| Formula | Space group | Case | Functional | Remark | Result |
|---|---|---|---|---|---|
| Li2Ti3O7 | P21/m | (001) surface | the study of adsorption in HSE06+D4 (starting from r²SCAN's structures) | - | energy of adsorption of OH from the D4-corrected HSE06 hybrid functional 2.01 eV |
| Mg4NiSn | Immm | (011) surface | the study of adsorption in HSE06+D4 (starting from r²SCAN's structures) | - | energy of adsorption of OH from the D4-corrected HSE06 hybrid functional -1.74 eV |
| Mg₄NiPb (011) | Immm, orthorhombic | - | the study of adsorption in HSE06+D4 (starting from r²SCAN's structures) | - | energy of adsorption of OH from the D4-corrected HSE06 hybrid functional -1.73 eV; adsorption energy of chlorine from HSE06 with the D4 dispersion correction -2.26 eV; difference in adsorption energies (Cl minus OH) at the HSE06-D4 level -0.53 eV |
| potassium tetratitanate (100) | C2/m, monoclinic | - | the study of adsorption in HSE06+D4 (starting from r²SCAN's structures) | at this coverage | energy of adsorption of OH from the D4-corrected HSE06 hybrid functional 2.75 eV |
| SrLaFeO₄ (110) | I4mm, tetragonal | - | the study of adsorption in HSE06+D4 (starting from r²SCAN's structures) | - | energy of adsorption of OH from the D4-corrected HSE06 hybrid functional 0.08 eV |
| ZnTiNb₂O₈ (010) | C2/c, monoclinic | slab: large | the study of adsorption in HSE06+D4 (starting from r²SCAN's structures) | - | energy of adsorption of OH from the D4-corrected HSE06 hybrid functional 1.882 eV |
| Ti3NbGe2C2 | P3m1 | (10-10) surface | the study of adsorption in HSE06+D4 (starting from r²SCAN's structures) | on one of two sides that nearly tie | energy of adsorption of OH from the D4-corrected HSE06 hybrid functional -1.25 eV |
| bunsenite (nickel oxide) | - | (311) facet, slab: large | the study of adsorption in HSE06+D4 (starting from r²SCAN's structures) | - | energy of adsorption of OH from the D4-corrected HSE06 hybrid functional -0.309 eV |
| Mg₆Ni (100) | P-1, triclinic | - | the study of adsorption in HSE06+D4 (starting from r²SCAN's structures) | - | energy of adsorption of OH from the D4-corrected HSE06 hybrid functional -1.95 eV; adsorption energy of chlorine from HSE06 with the D4 dispersion correction -2.29 eV; difference in adsorption energies (Cl minus OH) at the HSE06-D4 level -0.35 eV |
| GaTaO4 | C2/m | (001) surface | the study of adsorption in HSE06+D4 (starting from r²SCAN's structures) | - | energy of adsorption of OH from the D4-corrected HSE06 hybrid functional 1.93 eV |
| ScV3O9 | C2/c | (100) surface, slab: large | the study of adsorption in HSE06+D4 (starting from r²SCAN's structures) | - | energy of adsorption of OH from the D4-corrected HSE06 hybrid functional 1.48 eV |
| corundum-type Mg₄Ta₂O₉ (0001) | - | - | the study of adsorption in HSE06+D4 (starting from r²SCAN's structures) | - | energy of adsorption of OH from the D4-corrected HSE06 hybrid functional 2.04 eV |
| zircon-type yttrium orthovanadate (110) | - | - | the study of adsorption in HSE06+D4 (starting from r²SCAN's structures) | - | energy of adsorption of OH from the D4-corrected HSE06 hybrid functional 1.96 eV |
| Sc₂GeO₅ (10-1) | C2/c, monoclinic | slab: large | the study of adsorption in HSE06+D4 (starting from r²SCAN's structures) | - | energy of adsorption of OH from the D4-corrected HSE06 hybrid functional 1.87 eV |
| Ruddlesden-Popper Sr3Fe2O6 | I4/mmm | (001) surface | the study of adsorption in HSE06+D4 (starting from r²SCAN's structures) | - | energy of adsorption of OH from the D4-corrected HSE06 hybrid functional 1.57 eV |
| AgBO2 | Cc | (010) surface | the study of adsorption in HSE06+D4 (starting from r²SCAN's structures) | - | energy of adsorption of OH from the D4-corrected HSE06 hybrid functional 1.608 eV |
| CaNbO4 | P-1 | (110) surface | the study of adsorption in HSE06+D4 (starting from r²SCAN's structures) | - | energy of adsorption of OH from the D4-corrected HSE06 hybrid functional 0.77 eV |
| α-titanium (0001) | P6₃/mmc, hexagonal | - | the study of adsorption in HSE06+D4 (starting from r²SCAN's structures) | - | energy of adsorption of OH from the D4-corrected HSE06 hybrid functional -2.893 eV |
| G-lanthanum disilicate (10-2) | - | - | the study of adsorption in HSE06+D4 (starting from r²SCAN's structures) | - | energy of adsorption of OH from the D4-corrected HSE06 hybrid functional 2.25 eV |
| MgZnO₂ (11-20) | P3m1, trigonal | - | the study of adsorption in HSE06+D4 (starting from r²SCAN's structures) | - | energy of adsorption of OH from the D4-corrected HSE06 hybrid functional 1.69 eV |
| Lu2V2O7 | C2/m | (001) surface, slab: large | the study of adsorption in HSE06+D4 (starting from r²SCAN's structures) | - | energy of adsorption of OH from the D4-corrected HSE06 hybrid functional -1.45 eV |
| spinel zinc ferrite (100) | - | - | the study of adsorption in HSE06+D4 (starting from r²SCAN's structures) | - | energy of adsorption of OH from the D4-corrected HSE06 hybrid functional 0.96 eV |
| Pb₂Te₃O₈ (100) | Cmcm, orthorhombic | - | the study of adsorption in HSE06+D4 (starting from r²SCAN's structures) | - | energy of adsorption of OH from the D4-corrected HSE06 hybrid functional 2.28 eV |
| LaPt₂Zn₉ (210) | I4₁/amd, tetragonal | - | the study of adsorption in HSE06+D4 (starting from r²SCAN's structures) | - | energy of adsorption of OH from the D4-corrected HSE06 hybrid functional -1.18 eV; adsorption energy of chlorine from HSE06 with the D4 dispersion correction -1.98 eV; difference in adsorption energies (Cl minus OH) at the HSE06-D4 level -0.81 eV |
| ilmenite-type zinc metastannate (0001) | - | - | the study of adsorption in HSE06+D4 (starting from r²SCAN's structures) | - | energy of adsorption of OH from the D4-corrected HSE06 hybrid functional 2.32 eV |
| FeCrTeO₆ (110) | P4₂nm, tetragonal | - | the study of adsorption in HSE06+D4 (starting from r²SCAN's structures) | - | energy of adsorption of OH from the D4-corrected HSE06 hybrid functional 0.26 eV |
| scheelite-type BaWO4 | I41/a | (001) surface | the study of adsorption in HSE06+D4 (starting from r²SCAN's structures) | - | energy of adsorption of OH from the D4-corrected HSE06 hybrid functional 2.18 eV |
| Ti₃S (130) | Cmcm, orthorhombic | - | the study of adsorption in HSE06+D4 (starting from r²SCAN's structures) | - | energy of adsorption of OH from the D4-corrected HSE06 hybrid functional -2.59 eV; adsorption energy of chlorine from HSE06 with the D4 dispersion correction -3.02 eV; difference in adsorption energies (Cl minus OH) at the HSE06-D4 level -0.43 eV |
| Y₂Mo₄O₁₅ (100) | P2₁/c, monoclinic | - | the study of adsorption in HSE06+D4 (starting from r²SCAN's structures) | - | energy of adsorption of OH from the D4-corrected HSE06 hybrid functional 1.92 eV |
| inverse spinel nickel ferrite (001) | P4₁22, tetragonal | slab: large | the study of adsorption in HSE06+D4 (starting from r²SCAN's structures) | - | energy of adsorption of OH from the D4-corrected HSE06 hybrid functional 0.098 eV |
| delafossite copper gallium oxide (01-12) | - | - | the study of adsorption in HSE06+D4 (starting from r²SCAN's structures) | - | energy of adsorption of OH from the D4-corrected HSE06 hybrid functional 0.96 eV |
| parkerite-type Pd₃Bi₂Se₂ (001) | - | - | the study of adsorption in HSE06+D4 (starting from r²SCAN's structures) | - | energy of adsorption of OH from the D4-corrected HSE06 hybrid functional 0.47 eV; adsorption energy of oxygen from HSE06 with the D4 dispersion correction 1.96 eV; difference in adsorption energies (O minus OH) at the HSE06-D4 level 1.49 eV |